{"formula": "CoAuCu", "sg": "P3m1", "case": "at a pressure of 10 GPa", "xc": "rSCAN", "electronic density of states near the Fermi level (within about 0.2 eV) [states/eV per atom]": 0.575, "largest on-site spin moment [Bohr magnetons]": 1.962}
{"formula": "Pd2PtNiSi4", "sg": "Pm", "xc": "r2SCAN", "electronic density of states near the Fermi level (within about 0.2 eV) [states/eV per atom]": 0.262}
{"formula": "WTiO4", "sg": "I-4m2", "case": "(001) in-plane biaxial strain of -1.5%", "xc": "r2SCAN", "electronic density of states near the Fermi level (within about 0.2 eV) [states/eV per atom]": 0.264, "E_strain [meV/atom]": 12.34, "average in-plane stress (tensile positive) [GPa]": -12.15}
{"formula": "RhAl3", "sg": "Pm-3m", "case": "-2% uniaxial strain along [111]", "xc": "rev-vdW-DF2", "electronic density of states near the Fermi level (within about 0.2 eV) [states/eV per atom]": 0.315, "average electron speed at the Fermi level [10⁵ m/s]": 6.342, "E_strain [meV/atom]": 2.706, "σ_uniaxial (tensile > 0) [GPa]": -3.233}